DFT results

We ran PBEsol on Ca2IrO3 (Immm, no. 71) (remark: without LO-TO splitting) and found that its highest phonon wavenumber at q = 0 (without LO–TO splitting) is 855 cm-1.
When Mo3S3Se2Te (P3m1) (+1.6% uniaxial strain along [1-100], other dimensions held) is calculated with PET-OMAD-S+D3(BJ) (machine-learned potential) (remark: without LO-TO splitting), the highest phonon wavenumber at q = 0 (without LO–TO splitting) is 437 cm-1.
When TiZrTaSe6 (P3m1, no. 156) is calculated with r2SCAN+rVV10 (remark: without LO-TO splitting), the highest phonon wavenumber at q = 0 (without LO–TO splitting) is 303 cm-1.
When TlIrTe2 (P-3m1, no. 164) (in the unit cell of KIrTe2) is calculated with SevenNet-0 (machine-learned potential) (remark: without LO-TO splitting), the highest phonon wavenumber at q = 0 (without LO–TO splitting) is 127 cm-1.